{"compound": "Al replacing Si near the interface of Si₃N₄ on the polar Al₀.₂₅Ga₀.₇₅N surfaces", "system": "0.8 Å into the amorphous Si3N4 from interface 2, the N face, (000-1), of Al0.25Ga0.75N against Si3N4, at a site bonded to 4 N", "method": "HISS", "remark": "one site in one model; shallow levels aren't counted", "equilibrium charge state with E_F = E_VBM of Al₀.₂₅Ga₀.₇₅N [e]": 0.00, "stable charge q at the Al₀.₂₅Ga₀.₇₅N conduction-band edge Fermi level position [e]": -1}
{"compound": "an N vacancy with added 2 H near the interface of Al2O3 on Al0.25Ga0.75N(0001)", "system": "1.5 Å into the Al0.25Ga0.75N from interface 1, the Ga face, (0001), of Al0.25Ga0.75N against Al2O3", "method": "TASK", "remark": "one site in one model; shallow levels aren't counted; the passivant doesn't stay bonded at the defect; the defect moves or rebonds away from this site; its depth differs with its charge", "equilibrium charge state with E_F = E_VBM of Al₀.₂₅Ga₀.₇₅N [e]": 5, "stable charge q at the Al₀.₂₅Ga₀.₇₅N conduction-band edge Fermi level position [e]": -1}
{"compound": "Al replacing Si near the interface of SiO₂ on the polar Al₀.₂₅Ga₀.₇₅N surfaces", "system": "1.3 Å into the amorphous SiO2 from interface 2, the N face, (000-1), of Al0.25Ga0.75N against SiO2, at a site bonded to 1 N + 3 O", "method": "r2SCAN meta-GGA", "remark": "one site in one model; shallow levels aren't counted", "equilibrium charge state with E_F = E_VBM of Al₀.₂₅Ga₀.₇₅N [e]": 0.00, "stable charge q at the Al₀.₂₅Ga₀.₇₅N conduction-band edge Fermi level position [e]": -1}